First-principles data

r²SCAN+rVV10 run on O* on clean Ru(10-10), 1.09/nm² coverage finished: shortest interfacial O-Ru bond, adsorbate O to substrate Ru = 2.00 Å